Calculated properties

Q: What does r2SCAN meta-GGA give for a Zn atom (bonded to 4 O; 3.94 Å from the defect) at interstitial H (charge -1; as a hydroxyl; nearest metals Ga at 2.4 Å, Ga at 2.5 Å, Ga at 2.9 Å, Ga at 3.0 Å and Ga at 3.2 Å) in gallium zinc oxide (amorphous, 5 Ga per 1 Zn) (remark: such values missed their lab check; a learned potential made the glass; metals trap two of the electrons; includes a lasting rearrangement of the glass)?
A: The ⁶⁷Zn quadrupole coupling constant (C_Q) is -26.1 MHz and the electric field gradient asymmetry parameter is 0.12.

Task: estimate the ωB97X-D3(BJ) result for Cu(iPr-amd)(g) + Zn(C2H5)2(g) → Cu(C2H5)(g) + Zn(iPr-amd)(C2H5)(g) (iPr-amd: N,N'-diisopropylacetamidinate).
Answer: Δ_rS(298 K, 1 bar) -6.8 J/(mol K)

Q: What does r2SCAN on HSE06 geometries give for Mg on Zr's site next to Si on Zr's site in monoclinic ZrO2 (space group P21/c) (charge -1, spin 1/2, about C1 symmetry, nucleus: Zr with 7 O at 2.09 to 2.19 Å, 2.09 Å from the atom with the most spin) (remark: this charge is never the stable one; the isotropic part lacks core polarization; in a test radical the isotropic part was over 25% off the all-electron value)?
A: The ⁹¹Zr anisotropic hyperfine coupling constant b (A∥ = a + 2b) is 0.47 MHz.

Task: estimate the RPBE on r2SCAN geometries result for Au on the Ta site (Au_Ta) in tetragonal Ta4N3 (space group I4/mmm) (vacancy-ordered rock-salt structure, the lowest of the inequivalent sites) (remark: not checked against measurements).
Answer: heat of solution of gold (references: bulk Au and bulk Ta) 2.97 eV

Q: What does ωB97M-V/SMD//B3LYP-D4 give for Si–O bond cleavage in SiH(GeH3)2-OH (a cluster model of SiGe) by H3PO4 in aqueous solution (3 further explicit waters, etchant at 1 mol/L, direct path with no adduct) (remark: this method missed its lab check; the change with temperature is unreliable)?
A: The Gibbs energy of activation at 80 °C taken as the largest increase from the reactants or any preceding minimum is 67.4 kJ/mol, the log10(k_Eyring/s⁻¹) per bond at 80 °C with 1 mol/L etchant is 2.9, the Gibbs energy of activation at 160 °C taken as the largest increase from the reactants or any preceding minimum is 82.9 kJ/mol and the log10(k_Eyring/s⁻¹) per bond at 160 °C with 1 mol/L etchant is 3.0.

Task: estimate the DFT (PBEsol) result for a kink in the step along [1-10] on the (110) surface of Rh (space group Fm-3m) (unreconstructed, from the vicinal (10 11 -2) surface with kinks 10.7 Å apart and terraces 9.9 Å wide).
Answer: decrease in kink formation energy upon structural relaxation 22 meV and number of missing neighbors within 3.20 Å per kink, in excess of those of the straight step 1

Task: estimate the r2SCAN+rVV10 result for ClF3 on the bare GaAs(110) surface (coverage 0.74 per nm², reacted: split into Cl (on As), F (on As) and 2 × F (on Ga), 3 Cl-F bonds opened).
Answer: nonlocal dispersion contribution to the adsorption energy -0.12 eV

Q: What does transition-state theory with Eckart tunneling on ωB97M-V//ωB97X-D3(BJ) give for the gas-phase addition Nb((CH3)3CN)(N(CH3)2)3 + SiH2Cl2 → Nb(SiH2ClNC(CH3)3)(N(CH3)2)3Cl (remark: not checked against measurements; a far lower saddle may exist; overstated, as the saddle lies below the reactants; may be far slower at low pressure)?
A: The common logarithm of the high-pressure limiting rate coefficient in cm³ molecule⁻¹ s⁻¹ at 100 °C is -15.9, the common logarithm of the high-pressure limiting rate coefficient in cm³ molecule⁻¹ s⁻¹ at 200 °C is -15.9, the common logarithm of the high-pressure limiting rate coefficient in cm³ molecule⁻¹ s⁻¹ at 300 °C is -15.9 and the common logarithm of the high-pressure limiting rate coefficient in cm³ molecule⁻¹ s⁻¹ at 400 °C is -15.9.

Task: estimate the r2SCAN+rVV10 result for SiMe3Cl adsorbed on GaN(10-10), with one OH on each top Ga and one H on each top N (coverage 1.01 per nm², intact) (remark: not checked against measurements; at best metastable, as a reacted form is lower in r2SCAN+rVV10).
Answer: adsorption energy (negative if bound) -0.55 eV

Q: What does RPBE//rev-vdW-DF2 give for HfHCp(NH) adsorbed on Hf/N-terminated HfN(100) (remark: the same calculation in rev-vdW-DF2 missed its lab check)?
A: The formation energy relative to Hf(s), CH4(g), NH3(g) and H2(g) is 3.77 eV.

Task: estimate the r2SCAN ΔSCF result for the nearest metal to an H on metal at interstitial H (charge -1) in indium gallium oxide (amorphous, 2 In per 1 Ga) (remark: not checked against measurements; a learned potential made the glass; without the cell's charged background, about 0.2 eV higher per unit of positive charge; some sites aren't minima in HSE06; some sites include a lasting rearrangement of the glass; most sites probably have a lower form).
Answer: Ga 2p BE shift vs. the defect-free film's Ga mean (average of 11 Ga sites) -0.33 eV, lower end of the range of Ga 2p binding-energy shifts ΔE_b at 11 Ga sites (zero at the Ga mean of the film without defects) -0.63 eV, highest Ga 2p core-level shift among 11 Ga sites, relative to the mean Ga 2p binding energy of the defect-free film 0.00 eV, mean core-level binding-energy shift ΔE_B of Ga 2p (5 sites bonded to 3 O and 1 H, zero at the Ga average of the defect-free film) -0.32 eV and mean core-level binding-energy shift ΔE_B of Ga 2p (5 sites bonded to 4 O and 1 H, zero at the Ga average of the defect-free film) -0.28 eV

Q: What does DFT (PBEsol) give for Co diffusing interstitially in c-boron arsenide (path: the lowest for long-range travel, charge +1) (remark: not checked against measurements)?
A: The lowest principal value of the elastic dipole difference, saddle point minus orientation-averaged ground state (positive = expansive) is -0.7 eV, the intermediate principal value of the saddle-point elastic dipole tensor relative to the orientation-averaged ground state (positive = expansive) is 3.7 eV and the largest principal value of the saddle-point elastic dipole tensor relative to the orientationally averaged ground-state dipole tensor (positive for lattice expansion) is 5.7 eV.

Q: What does DD-PBE0 on HSE06 geometries give for the In-Nb pair (In_Hf–Nb_Hf) in monoclinic hafnium oxide (space group P2_1/c) (charge +1, spin 1/2, about C1 symmetry, nucleus: Nb with 7 O at 1.88 to 2.26 Å, part of the defect, 3.75 Å from the atom with the most spin) (remark: not checked against measurements)?
A: The ⁹³Nb NQCC is -53.6 MHz.

Task: estimate the collision-limit rate theory on CCSD(T)//ωB97X-D3(BJ) result for HfHI3 + BH3 → HfH2I2 + BH2I (gas-phase ligand exchange) (remark: not checked against measurements; no saddle was found, and the real rate may be far lower; the pair may be trapped as a complex).
Answer: log10 k_∞ at 100 °C (upper limit, k_∞ in cm³ molecule⁻¹ s⁻¹) -26.4, log10 k_∞ at 200 °C (upper limit, k_∞ in cm³ molecule⁻¹ s⁻¹) -22.4, log10 k_∞ at 300 °C (upper limit, k_∞ in cm³ molecule⁻¹ s⁻¹) -19.8 and log10 k_∞ at 400 °C (upper limit, k_∞ in cm³ molecule⁻¹ s⁻¹) -17.9

Q: What does DD-RSH-CAM give for Au on the Zn site (Au_Zn) in tetragonal ordered Mg0.5Zn0.5Se (space group P-4m2) (an ordered alloy) (remark: this method missed its lab check on levels)?
A: The zero-phonon line (ZPL) for electron capture at q = 0 is 2.42 eV, the reorganisation energy λ for electron capture by a centre of charge 0 is 0.33 eV, the mean phonon energy E_ph for capture of an electron by the 0 charge state is 29 meV, the lower limit on the Huang–Rhys factor for electron capture by a center of charge 0 is 11.6, the classical electron capture barrier for charge state 0 is 3.26 eV and the emission maximum assuming radiative electron capture by a center of charge 0 is 2.09 eV.

Q: What does B3LYP-D4/C-PCM give for the first transition state in the aqueous cleavage of the Si-O bond of Si(OH)3-OSi(OH)3 (a cluster model of SiO2) by H3PO4 (6 further explicit waters, etchant at 1 mol/L, associative path; at this point: Si-O forms)?
A: The distance between the central Si and the leaving O is 1.631 Å, the magnitude of the imaginary vibrational frequency is 149 cm⁻¹, the Si-O distance (forming bond) is 2.289 Å and the bond angle between the attacking and departing groups is 81 °.